DFT results

crystal & space group & case & theory & remark & formation energy E_f [eV] \\
\hline
Zn2SeTe & P3m1 & neutral missing Zn atom (v_Zn) (next to 1 Se and 3 Te), in-plane strain: +3% biaxial, plane: (0001), cell size: 36 atoms, μi = μi(pure element) & GGA-PBEsol & - & 2.54 \\
Cu3Au-type VPt3 & - & neutral B in an interstitial position (B_i), in the platinum-rich limit, using a cell of 32 atoms & GGA-PBE & - & 0.88 \\
beta-germanium(IV) nitride & P6_3/m & neutral Cu in an interstitial position (Cu_i), in the nitrogen-rich limit, using a cell of 28 atoms & GGA-PBE & doubtful: it includes the strain energy of another functional's geometry & 3.33 \\
ZrTiN2 & P4/mmm & neutral missing N atom (v_N) (next to 4 Ti and 2 Zr), 32-atom host supercell, chemical potentials taken from the elemental phases & GGA-PBE & - & 2.50 \\
eta2-AlCu & - & neutral missing Cu atom (v_Cu) (site 3 of 3), in the copper-rich limit, using a cell of 30 atoms & GGA-PBEsol & - & 0.87 \\
InGaS2 & P-6m2 & neutral In-on-Ga antisite, 32-atom cell, from the pure elements & PET-OMat-S+D3(BJ) (machine-learned potential) & - & 0.22 \\
NbWTe4 & P-6m2 & neutral missing W atom (v_W), 24-atom host supercell, chemical potentials taken from the elemental phases & rev-vdW-DF2 & - & 2.23 \\
Ag3CuNi2Sn2 & Amm2 & neutral Cu vacancy, 32-atom cell, from the pure elements & r²SCAN & doubtful: it includes the strain energy of another functional's geometry & 0.22 \\
TaMoN2 & P6_3/mmc & neutral missing Ta atom (v_Ta), 32-atom host supercell, chemical potentials taken from the elemental phases & r²SCAN & - & 3.42 \\
ZrTi5N6 & C2/m & neutral missing N atom (v_N) (next to 6 Ti), 24-atom host supercell, chemical potentials taken from the elemental phases & r2SCAN+D3(BJ)-ATM & doubtful: it includes the strain energy of another functional's geometry & 3.20 \\
TiSnS3Se & P3m1 & neutral O in an interstitial position (O_i), in-plane strain: +1.6% biaxial, plane: (0001), cell size: 24 atoms, μi = μi(pure element) & MACE-MPA-0+D3(BJ) (machine-learned potential) & doubtful: the cells may differ in a second way, such as a distortion that only some of them made, so their differences needn't come from the stated change & -1.58 \\
tetradymite-type Sb2SeTe2 & - & neutral missing Se atom (v_Se), 35-atom host supercell, chemical potentials taken from the elemental phases & r2SCAN+D3(BJ) & doubtful: it includes the strain energy of another functional's geometry & 2.03 \\
Hf2ZrCN2 & P3m1 & neutral missing Zr atom (v_Zr), 24-atom host supercell, chemical potentials taken from the elemental phases & BLYP & doubtful: it includes the strain energy of another functional's geometry & 3.16 \\
Ga2AlAs3 & P2_1 & neutral missing Al atom (v_Al), 24-atom host supercell, chemical potentials taken from the elemental phases & GGA-PBEsol & - & 3.53 \\
SnBi4Te7 & P-3m1 & neutral Bi-on-Te antisite defect (Bi_Te) (site 1 of 4), 36-atom host supercell, chemical potentials taken from the elemental phases & LAK & doubtful: it includes the strain energy of another functional's geometry & 1.44 \\
MnS (manganese(II) sulfide) & Cmc2_1 & neutral native Mn interstitial (Mn_i), in the sulfur-rich limit, using a cell of 32 atoms & PET-OMat-S (machine-learned potential) & - & 2.55 \\
GeSi5N8 & I-4 & neutral native N interstitial (N_i), 28-atom host supercell, chemical potentials taken from the elemental phases & RPBE & doubtful: it includes the strain energy of another functional's geometry & 4.51 \\
WMoSe4 & C2/m & neutral W-on-Se antisite defect (W_Se) (site 4 of 4), 24-atom host supercell, chemical potentials taken from the elemental phases & rev-vdW-DF2 & - & 5.70 \\
InCu3O2 & R-3m & neutral native O interstitial (O_i), 24-atom host supercell, chemical potentials taken from the elemental phases & MACE-MPA-0 (machine-learned potential) & - & -1.62 \\
Ta3WMo2 & Amm2 & neutral Ta-on-Mo antisite defect (Ta_Mo) (8-fold site), 24-atom host supercell, chemical potentials taken from the elemental phases & GGA-PBEsol & - & 0.18 \\
L10 PdPt & - & neutral missing Pd atom (v_Pd), in the platinum-rich limit, using a cell of 32 atoms & SevenNet-l3i5 (machine-learned potential) & - & 0.80 \\
ScTaO4 (scandium tantalate) & I4_1md & neutral missing O atom (v_O) (next to 2 Sc and 1 Ta), 36-atom host supercell, chemical potentials taken from the elemental phases & GGA-PBE & - & 6.56 \\
MgZn3O4 & Pm & neutral missing O atom (v_O) (site 1 of 4), 32-atom host supercell, chemical potentials taken from the elemental phases & MACE-MPA-0 (machine-learned potential) & - & 4.64 \\
CuZn & R-3m & neutral Zn-on-Cu antisite, 32-atom cell, Cu-rich & PET-MAD-S 1.6 (machine-learned potential) & - & 0.26 \\